Crystal & Case & Method & Remark & Result \\
\hline
bare Si(100), with buckled dimers (p(2×2)) & reaction InMe3 → InMe2* + Me* (dissociative adsorption), slab area 1.18 nm² per cell & r²SCAN+rVV10 & its k-points omit Γ, so the gap may be too wide & highest occupied level of the slab (before the step, relative to vacuum) -5.35 eV; lowest unoccupied level of the slab (before the step, relative to vacuum) -4.90 eV \\
gas-phase reaction Cr(CO)5(N2) → Cr(CO)5 + N2 & - & CCSD(T)//PBE0-D3(BJ) & - & bond dissociation enthalpy at 298 K 91.9 kJ/mol \\
amorphous Si3N4 surface with 4.3 NH2 nm⁻² and 4.3 NH nm⁻² & reaction N-H* + HfCl4 → N-HfCl3* + HCl at a full inhibitor layer of acetic acid (bound by AcOH + NH2* → C2H3O2* + NH3; 4.3 per nm²), 1.16 nm² periodic slab, gas held at 10 Pa & transition-state theory on HSE06-D3(BJ)//r²SCAN+rVV10 & not checked against measurements; its edge-sharing tetrahedra may be unusually reactive; one patch of a glass that a learned potential made; the slab has a lower form; with estimated vibrations & log10 of the net rate per site in s⁻¹, ignoring competing reactions (150 °C) -12.1; log10 of the net rate per site in s⁻¹, ignoring competing reactions (250 °C) -7.2; log10 of the net rate per site in s⁻¹, ignoring competing reactions (350 °C) -4.0 \\
N_O defect in a-In-Ga-Zn-O with a cation ratio of In:Ga:Zn = 1:1:2 & O site, original bond lengths In–O 2.04 Å, Zn–O 2.07 Å, Zn–O 2.10 Å, In–O 2.17 Å & HSE06 & a learned potential made the glass; not checked against measurements, and a related check on crystals missed; a single hole may be bound too weakly; one site in one model & effective correlation energy U -0.42 eV \\
adlayer of atomic Si on Si-terminated ZrSi2(021) (axes c < a < b) & cell cross-section 0.92 nm^2 & r²SCAN+rVV10//rev-vdW-DF2 & not checked against measurements; lies above a mixture of thinner and denser layers in rev-vdW-DF2 & mean formation energy per adsorbate (4.4 per nm², against SiH4(g) and H2(g)) -0.31 eV; mean formation energy per adsorbate (7.6 per nm², against SiH4(g) and H2(g)) -0.26 eV; mean formation energy per adsorbate (8.7 per nm², against SiH4(g) and H2(g)) -0.22 eV; mean formation energy per adsorbate (13.1 per nm², against SiH4(g) and H2(g)) -0.14 eV \\
copper atom replacing sulfur in a free-standing 2H-MoS2 monolayer & - & rev-vdW-DF2 & not checked against measurements & formation energy when neutral (from fcc Cu and α-S) 3.56 eV \\
gas-phase dissociative ionization e⁻ + InCl2(NEtMe) → InCl2 + NEtMe⁺ (rearranged) + 2 e⁻ & - & ωB97M-V//ωB97X-D3(BJ) & not checked against measurements & thermochemical threshold energy at 0 K 7.57 eV \\
gas-phase dissociation Me2C=CH2 → CH3C(CH2)2 + H & parent molecule: isobutene & PBE0-D3(BJ)//ωB97X-D3(BJ) & not checked against measurements & bond dissociation energy at 0 K 3.60 eV \\